Simulation summary

crystal, symmetry, theory, result
C1 I2 Y2, P3̄m1, r2SCAN+D4, density 5.39 g/cm³; energy above competing phases -4 meV/atom
Ca5 Cd1 Sn3, R3̄m, PBEsol, density 4.17 g/cm³; states at Fermi level 0.41 per eV per atom